First-principles data

* Mo(110), with half a layer of O in threefold hollows (2×1), surface O atom (bonded to 3 Mo, and to Ti of the adsorbate; 0.1 Å above the adsorbate-free surface's top heavy atom) beside reacted TiCl4 (split into Cl2Ti (on Mo and O) and 2 × Cl (on Mo)), coverage 0.89 per nm²: r²SCAN+rVV10 (remark: other products may be lower) minimum O–Mo bond length 2.07 Å, longest O-Mo bond distance 2.16 Å, r(O_surf–Ti_ads) 1.93 Å